Computed values

Formula & Symmetry & Case & Theory & Remark & Magnetocrystalline anisotropy per area of the film (positive for an easy axis) [mJ/m²] \\
\hline
Fe$_{2}$Al & P$\bar{3}$m1, #164 & (0001) surface plane, 10.2 Å thick layer & GGA-PBEsol & doubtful & -0.644 \\